Simulation summary

* As DB (AsGaIn back-bonded) near Al2O3/In0.5Ga0.5As(001) with As termination, 1.4 Å into the In0.5Ga0.5As from interface 2, the lower As-terminated (001) face of In0.5Ga0.5As against Al2O3, total charge 0, reaction: among the atoms of As• + H2S, a step that forms As-S: r2SCAN+rVV10 (remark: one path at one site in one model; the start was held apart, and is no minimum; not checked against measurements) EIS relative to neutral DB + H2S(g) -0.54 eV